DFT results

r2SCAN run on CdIn4Sb4S (space group R3m) finished: volume = 33 Å³/atom
r2SCAN run on Li3BiO4 (space group P2/c) finished: net magnetic moment = 0.0 μB/atom
r2SCAN run on Fe4Co8Ga3Ge (space group R-3m) finished: density = 8.87 g/cm³, energy above competing phases = -1 meV/atom, cohesive energy = 4.55 eV/atom, states at Fermi level = 0.26 per eV per atom
r2SCAN run on PdAu (space group R-3m), (02-21) facet finished: work function = 5.2 eV
G₀W₀@r2SCAN run on BaIn4Se7 (space group Pmn21) finished: calculated excess of the least direct gap over the band gap by G0W0, before the exciton = 0.00 eV
spin-polarised G₀W₀@HSE06 run on HfV2O6 (space group C2/m) finished: margin from the conduction edge up to the lowest empty d level by G0W0 from HSE06 = 0.00 eV
r2SCAN+rVV10 run on CsCdAs (space group P4/nmm) finished: density = 5.75 g/cm³, energy above competing phases = -88 meV/atom, cohesive energy = 2.29 eV/atom
r2SCAN run on CaZn2P2 (space group P-3m1) finished: net magnetic moment = 0.0 μB/atom
r2SCAN run on Zr2FeCo3 (space group R-3m), (21-31) facet finished: surface energy = 2.3 J/m2
r2SCAN run on Ti5TaN6 (space group P63/mmc) finished: density = 7.22 g/cm³, energy above competing phases = 12 meV/atom, cohesive energy = 6.84 eV/atom, states at Fermi level = 0.45 per eV per atom
r2SCAN run on Ba3In2O5F2 (space group I4/mmm) finished: shear modulus = 39 GPa, Young's modulus = 103 GPa
r2SCAN run on NiZnAl4 (space group I4/mcm) finished: formation energy = -0.2 eV/atom